Relaxed structures from a DFT study of the etch step *ReCl2 + *Cl → ReCl3(g) (the Re is an adatom, and takes Cl from the terrace) on Re(0001) with 3.8 Cl per nm² on its terrace

They can include metastable forms and reference structures, such as a clean host or a free molecule. Learned potentials proposed many of the starting structures, and made any amorphous part.

A slab (Cl6Re65), relaxed in r2SCAN+rVV10 with the first 32 atoms held:
71
Lattice="11.006 0 0 -5.503 9.5315 0 0 0 22.5" pbc="T T F"
Re 0 1.589 6
Re 2.752 1.589 6
Re 5.503 1.589 6
Re 8.255 1.589 6
Re -1.376 3.971 6
Re 1.376 3.971 6
Re 4.127 3.971 6
Re 6.879 3.971 6
Re -2.752 6.354 6
Re 0 6.354 6
Re 2.752 6.354 6
Re 5.503 6.354 6
Re -4.127 8.737 6
Re -1.376 8.737 6
Re 1.376 8.737 6
Re 4.127 8.737 6
Re 1.376 0.794 8.226
Re 4.127 0.794 8.226
Re 6.879 0.794 8.226
Re 9.63 0.794 8.226
Re 0 3.177 8.226
Re 2.752 3.177 8.226
Re 5.503 3.177 8.226
Re 8.255 3.177 8.226
Re -1.376 5.56 8.226
Re 1.376 5.56 8.226
Re 4.127 5.56 8.226
Re 6.879 5.56 8.226
Re -2.752 7.943 8.226
Re 0 7.943 8.226
Re 2.752 7.943 8.226
Re 5.503 7.943 8.226
Re 5.494 1.581 10.441
Re 2.756 1.595 10.532
Re 8.264 1.578 10.543
Re -1.371 3.968 10.507
Re 1.393 3.968 10.5
Re 6.876 3.978 10.509
Re -2.759 6.34 10.512
Re -0.007 6.349 10.542
Re 2.737 6.357 10.452
Re 5.518 6.351 10.512
Re -4.118 8.74 10.513
Re -1.378 8.733 10.541
Re 1.366 8.728 10.489
Re 4.121 8.744 10.543
Re -0.008 1.582 10.554
Re 4.131 3.965 10.605
Re 1.434 0.776 12.607
Re 4.127 0.762 12.632
Re 6.851 0.759 12.563
Re 0.001 3.159 12.585
Re 8.28 3.173 12.572
Re -1.407 5.57 12.606
Re 1.395 5.56 12.597
Re 5.499 7.948 12.572
Re -2.78 7.954 12.613
Re 0.031 7.963 12.627
Re 2.756 7.958 12.604
Re 5.561 3.065 12.707
Re 2.713 3.198 12.662
Re 4.068 5.635 12.678
Re 6.876 5.562 12.66
Re 9.623 0.853 12.803
Re 4.808 4.357 14.534
Cl 0.008 6.338 14.567
Cl 4.097 8.617 14.615
Cl -2.73 9.485 14.639
Cl -1.315 2.531 14.661
Cl 2.902 3.351 15.318
Cl 6.693 5.452 15.316

A slab (Cl6Re65), relaxed in r2SCAN+rVV10 with the first 32 atoms held:
71
Lattice="11.006 0 0 -5.503 9.5315 0 0 0 22.5" pbc="T T F"
Re 0 1.589 6
Re 2.752 1.589 6
Re 5.503 1.589 6
Re 8.255 1.589 6
Re -1.376 3.971 6
Re 1.376 3.971 6
Re 4.127 3.971 6
Re 6.879 3.971 6
Re -2.752 6.354 6
Re 0 6.354 6
Re 2.752 6.354 6
Re 5.503 6.354 6
Re -4.127 8.737 6
Re -1.376 8.737 6
Re 1.376 8.737 6
Re 4.127 8.737 6
Re 1.376 0.794 8.226
Re 4.127 0.794 8.226
Re 6.879 0.794 8.226
Re 9.63 0.794 8.226
Re 0 3.177 8.226
Re 2.752 3.177 8.226
Re 5.503 3.177 8.226
Re 8.255 3.177 8.226
Re -1.376 5.56 8.226
Re 1.376 5.56 8.226
Re 4.127 5.56 8.226
Re 6.879 5.56 8.226
Re -2.752 7.943 8.226
Re 0 7.943 8.226
Re 2.752 7.943 8.226
Re 5.503 7.943 8.226
Re 4.134 8.734 10.427
Re -0.002 1.589 10.513
Re 5.49 1.598 10.548
Re 8.257 1.596 10.52
Re -1.38 3.969 10.533
Re 1.385 3.963 10.452
Re 4.124 3.984 10.513
Re 6.87 3.974 10.503
Re -2.763 6.358 10.515
Re 0.001 6.376 10.51
Re 5.493 6.358 10.536
Re -4.123 8.731 10.513
Re -1.363 8.745 10.541
Re 1.361 8.732 10.512
Re 2.769 1.586 10.552
Re 2.753 6.357 10.591
Re 1.364 0.791 12.564
Re 6.888 0.786 12.56
Re 9.644 0.823 12.619
Re -0.036 3.163 12.621
Re 2.701 3.206 12.606
Re 5.535 3.232 12.61
Re 8.271 3.187 12.636
Re -1.378 5.58 12.559
Re 6.887 5.583 12.627
Re -2.76 7.924 12.606
Re 5.526 7.959 12.616
Re 4.132 0.757 12.746
Re 1.322 5.468 12.686
Re 4.124 5.525 12.651
Re -0.006 7.929 12.669
Re 2.822 8.05 12.695
Re 2.083 6.741 14.53
Cl 2.553 1.605 14.574
Cl 5.718 1.643 14.567
Cl -1.367 2.394 14.622
Cl -4.114 7.187 14.626
Cl 3.913 5.612 15.319
Cl 0.176 7.784 15.319

A slab (Cl6Re65), relaxed in r2SCAN+rVV10 with the first 32 atoms held:
71
Lattice="11.006 0 0 -5.503 9.5315 0 0 0 22.5" pbc="T T F"
Re 0 1.589 6
Re 2.752 1.589 6
Re 5.503 1.589 6
Re 8.255 1.589 6
Re -1.376 3.971 6
Re 1.376 3.971 6
Re 4.127 3.971 6
Re 6.879 3.971 6
Re -2.752 6.354 6
Re 0 6.354 6
Re 2.752 6.354 6
Re 5.503 6.354 6
Re -4.127 8.737 6
Re -1.376 8.737 6
Re 1.376 8.737 6
Re 4.127 8.737 6
Re 1.376 0.794 8.226
Re 4.127 0.794 8.226
Re 6.879 0.794 8.226
Re 9.63 0.794 8.226
Re 0 3.177 8.226
Re 2.752 3.177 8.226
Re 5.503 3.177 8.226
Re 8.255 3.177 8.226
Re -1.376 5.56 8.226
Re 1.376 5.56 8.226
Re 4.127 5.56 8.226
Re 6.879 5.56 8.226
Re -2.752 7.943 8.226
Re 0 7.943 8.226
Re 2.752 7.943 8.226
Re 5.503 7.943 8.226
Re 0.003 1.586 10.538
Re 2.767 1.576 10.518
Re 5.488 1.582 10.501
Re 8.261 1.589 10.521
Re -1.375 3.97 10.515
Re 1.373 3.986 10.452
Re 6.887 3.978 10.454
Re 2.759 6.34 10.518
Re 5.498 6.347 10.501
Re -2.747 6.364 10.491
Re -4.129 8.73 10.535
Re 1.374 8.719 10.548
Re 4.127 8.728 10.511
Re 4.131 3.972 10.59
Re 0.005 6.365 10.562
Re -1.366 8.741 10.553
Re 6.907 5.525 12.545
Re 1.401 0.79 12.616
Re 6.873 0.795 12.557
Re 9.628 0.813 12.621
Re -0.028 3.15 12.611
Re 8.295 3.175 12.64
Re 1.375 5.495 12.604
Re -1.42 5.558 12.587
Re 4.13 5.59 12.648
Re -2.734 7.935 12.61
Re 2.81 7.941 12.608
Re 5.476 7.921 12.616
Re 4.132 0.815 12.666
Re 2.647 3.167 12.693
Re 5.624 3.158 12.695
Re -0.036 7.97 12.756
Re 4.14 3.251 14.537
Cl 9.637 2.363 14.625
Cl -0.086 6.168 14.562
Cl -4.142 8.672 14.556
Cl 1.527 8.874 14.559
Cl 4.136 5.409 15.311
Cl 4.14 1.095 15.356

A slab (Cl3Re64), relaxed in r2SCAN+rVV10 with the first 32 atoms held:
67
Lattice="11.006 0 0 -5.503 9.5315 0 0 0 22.5" pbc="T T F"
Re 0 1.589 6
Re 2.752 1.589 6
Re 5.503 1.589 6
Re 8.255 1.589 6
Re -1.376 3.971 6
Re 1.376 3.971 6
Re 4.127 3.971 6
Re 6.879 3.971 6
Re -2.752 6.354 6
Re 0 6.354 6
Re 2.752 6.354 6
Re 5.503 6.354 6
Re -4.127 8.737 6
Re -1.376 8.737 6
Re 1.376 8.737 6
Re 4.127 8.737 6
Re 1.376 0.794 8.226
Re 4.127 0.794 8.226
Re 6.879 0.794 8.226
Re 9.63 0.794 8.226
Re 0 3.177 8.226
Re 2.752 3.177 8.226
Re 5.503 3.177 8.226
Re 8.255 3.177 8.226
Re -1.376 5.56 8.226
Re 1.376 5.56 8.226
Re 4.127 5.56 8.226
Re 6.879 5.56 8.226
Re -2.752 7.943 8.226
Re 0 7.943 8.226
Re 2.752 7.943 8.226
Re 5.503 7.943 8.226
Re -0.003 1.586 10.548
Re 2.746 1.584 10.508
Re 5.5 1.592 10.513
Re 8.259 1.592 10.545
Re -1.379 3.969 10.543
Re 1.375 3.978 10.51
Re 4.131 3.967 10.507
Re 6.873 3.966 10.513
Re -2.747 6.353 10.507
Re 2.75 6.351 10.515
Re 5.506 6.358 10.512
Re -1.372 8.732 10.521
Re 1.375 8.735 10.509
Re 4.131 8.732 10.517
Re 0.01 6.355 10.56
Re -4.128 8.732 10.562
Re 1.411 0.832 12.64
Re 4.147 0.804 12.586
Re 6.851 0.769 12.589
Re -0.003 3.147 12.63
Re 2.74 3.168 12.578
Re 5.496 3.177 12.618
Re 6.887 5.523 12.582
Re -1.42 5.57 12.613
Re 4.129 5.562 12.586
Re -2.741 7.93 12.621
Re 0.001 7.997 12.642
Re 2.78 7.964 12.583
Re 9.596 0.816 12.652
Re 8.266 3.185 12.666
Re 1.423 5.526 12.655
Re 5.458 7.914 12.663
Cl 0.006 6.365 14.535
Cl -1.375 2.381 14.64
Cl -4.114 8.723 14.554

A slab (Cl6Re65), relaxed in r2SCAN+rVV10 with the first 32 atoms held:
71
Lattice="11.006 0 0 -5.503 9.5315 0 0 0 22.5" pbc="T T F"
Re 0 1.589 6
Re 2.752 1.589 6
Re 5.503 1.589 6
Re 8.255 1.589 6
Re -1.376 3.971 6
Re 1.376 3.971 6
Re 4.127 3.971 6
Re 6.879 3.971 6
Re -2.752 6.354 6
Re 0 6.354 6
Re 2.752 6.354 6
Re 5.503 6.354 6
Re -4.127 8.737 6
Re -1.376 8.737 6
Re 1.376 8.737 6
Re 4.127 8.737 6
Re 1.376 0.794 8.226
Re 4.127 0.794 8.226
Re 6.879 0.794 8.226
Re 9.63 0.794 8.226
Re 0 3.177 8.226
Re 2.752 3.177 8.226
Re 5.503 3.177 8.226
Re 8.255 3.177 8.226
Re -1.376 5.56 8.226
Re 1.376 5.56 8.226
Re 4.127 5.56 8.226
Re 6.879 5.56 8.226
Re -2.752 7.943 8.226
Re 0 7.943 8.226
Re 2.752 7.943 8.226
Re 5.503 7.943 8.226
Re 0 1.592 10.547
Re 2.767 1.58 10.511
Re 5.488 1.58 10.511
Re 8.255 1.592 10.547
Re -1.376 3.967 10.526
Re 1.372 3.979 10.468
Re 6.883 3.979 10.468
Re 2.76 6.344 10.5
Re 5.494 6.344 10.5
Re -2.752 6.358 10.501
Re 0 6.359 10.501
Re -4.125 8.731 10.532
Re -1.375 8.743 10.534
Re 1.374 8.731 10.532
Re 4.127 8.734 10.502
Re 4.127 3.964 10.59
Re 1.392 0.787 12.603
Re 6.863 0.787 12.603
Re 9.63 0.809 12.633
Re 1.354 5.515 12.558
Re 6.901 5.515 12.558
Re -1.375 5.592 12.576
Re 4.128 5.574 12.646
Re -2.713 7.915 12.634
Re -0.038 7.915 12.634
Re 2.787 7.926 12.594
Re 5.468 7.926 12.594
Re 4.127 0.804 12.671
Re -0.039 3.173 12.654
Re 2.628 3.155 12.727
Re 5.627 3.155 12.726
Re 8.294 3.173 12.653
Cl -4.162 8.664 14.538
Cl 1.411 8.664 14.538
Cl 9.63 2.357 14.628
Re 4.127 3.287 14.643
Cl 4.128 0.945 15.099
Cl 4.128 5.604 15.084
Cl 4.119 3.273 17.009

A slab (Cl6Re65), relaxed in r2SCAN+rVV10 with the first 32 atoms held:
71
Lattice="11.006 0 0 -5.503 9.5315 0 0 0 22.5" pbc="T T F"
Re 0 1.589 6
Re 2.752 1.589 6
Re 5.503 1.589 6
Re 8.255 1.589 6
Re -1.376 3.971 6
Re 1.376 3.971 6
Re 4.127 3.971 6
Re 6.879 3.971 6
Re -2.752 6.354 6
Re 0 6.354 6
Re 2.752 6.354 6
Re 5.503 6.354 6
Re -4.127 8.737 6
Re -1.376 8.737 6
Re 1.376 8.737 6
Re 4.127 8.737 6
Re 1.376 0.794 8.226
Re 4.127 0.794 8.226
Re 6.879 0.794 8.226
Re 9.63 0.794 8.226
Re 0 3.177 8.226
Re 2.752 3.177 8.226
Re 5.503 3.177 8.226
Re 8.255 3.177 8.226
Re -1.376 5.56 8.226
Re 1.376 5.56 8.226
Re 4.127 5.56 8.226
Re 6.879 5.56 8.226
Re -2.752 7.943 8.226
Re 0 7.943 8.226
Re 2.752 7.943 8.226
Re 5.503 7.943 8.226
Re -0.006 1.584 10.547
Re 2.761 1.58 10.513
Re 5.481 1.587 10.507
Re 8.26 1.589 10.542
Re -1.376 3.97 10.533
Re 1.376 3.978 10.455
Re 6.882 3.97 10.461
Re 2.759 6.337 10.506
Re 5.492 6.347 10.498
Re -2.742 6.355 10.499
Re 0.001 6.353 10.543
Re -4.127 8.728 10.537
Re -1.374 8.743 10.526
Re 1.374 8.729 10.491
Re 4.129 8.731 10.513
Re 4.133 3.967 10.591
Re 6.905 5.526 12.546
Re 6.865 0.75 12.561
Re 1.4 0.801 12.613
Re -0.029 3.147 12.622
Re 1.378 5.518 12.6
Re -1.421 5.576 12.631
Re -2.749 7.942 12.613
Re 5.486 7.922 12.621
Re 0.013 7.979 12.618
Re 2.772 7.958 12.561
Re 4.152 0.788 12.669
Re 9.602 0.801 12.661
Re 2.634 3.166 12.719
Re 5.634 3.171 12.72
Re 8.294 3.181 12.658
Re 4.129 5.581 12.653
Cl 0.018 6.375 14.542
Cl 9.638 2.366 14.625
Re 4.122 3.233 14.635
Cl -4.143 8.697 14.568
Cl 4.293 0.889 15.095
Cl 4.131 5.555 15.089
Cl 3.888 3.209 16.99

A slab (Cl6Re65), relaxed in r2SCAN+rVV10 with the first 32 atoms held:
71
Lattice="11.006 0 0 -5.503 9.5315 0 0 0 22.5" pbc="T T F"
Re 0 1.589 6
Re 2.752 1.589 6
Re 5.503 1.589 6
Re 8.255 1.589 6
Re -1.376 3.971 6
Re 1.376 3.971 6
Re 4.127 3.971 6
Re 6.879 3.971 6
Re -2.752 6.354 6
Re 0 6.354 6
Re 2.752 6.354 6
Re 5.503 6.354 6
Re -4.127 8.737 6
Re -1.376 8.737 6
Re 1.376 8.737 6
Re 4.127 8.737 6
Re 1.376 0.794 8.226
Re 4.127 0.794 8.226
Re 6.879 0.794 8.226
Re 9.63 0.794 8.226
Re 0 3.177 8.226
Re 2.752 3.177 8.226
Re 5.503 3.177 8.226
Re 8.255 3.177 8.226
Re -1.376 5.56 8.226
Re 1.376 5.56 8.226
Re 4.127 5.56 8.226
Re 6.879 5.56 8.226
Re -2.752 7.943 8.226
Re 0 7.943 8.226
Re 2.752 7.943 8.226
Re 5.503 7.943 8.226
Re 2.766 1.588 10.511
Re 5.495 1.587 10.515
Re 8.257 1.583 10.512
Re -1.376 3.973 10.507
Re 1.367 3.971 10.477
Re 6.879 3.981 10.464
Re 2.765 6.347 10.498
Re 5.497 6.341 10.512
Re -2.752 6.355 10.547
Re -0.01 6.358 10.51
Re -4.128 8.738 10.501
Re -1.375 8.745 10.522
Re 1.37 8.732 10.541
Re 4.124 8.735 10.516
Re -0.008 1.587 10.552
Re 4.122 3.968 10.6
Re 1.362 5.539 12.548
Re 1.399 0.752 12.609
Re 6.886 0.835 12.624
Re 9.617 0.775 12.631
Re 8.262 3.152 12.571
Re -1.317 5.528 12.649
Re 6.876 5.527 12.604
Re -0.009 7.945 12.62
Re 2.771 7.92 12.607
Re 5.49 7.929 12.564
Re -2.761 8.002 12.611
Re 4.102 0.807 12.65
Re -0.032 3.227 12.656
Re 2.651 3.196 12.715
Re 5.616 3.182 12.736
Re 4.113 5.587 12.665
Cl -0.007 1.577 14.543
Cl -2.748 6.384 14.513
Cl 1.399 8.725 14.549
Re 4.162 3.273 14.647
Cl 3.923 0.922 15.094
Cl 4.098 5.588 15.114
Cl 4.588 3.218 16.97
